Calculated properties

At the PBEsol ΔSCF on r2SCAN+rVV10 geometries level, a C atom (bonded to 2 H, N and C; one of 3 alike) of intact adsorbed NEt3 on hydroxylated monoclinic ZrO2 (-111) facet with 4.5 μ-OH groups per nm² (surface coverage 0.75 nm⁻²) (remark: not checked against measurements) shows a core-level C 1s binding-energy shift (relative to C bonded to 2 H, N and C in gaseous NEt3) of -0.73 eV.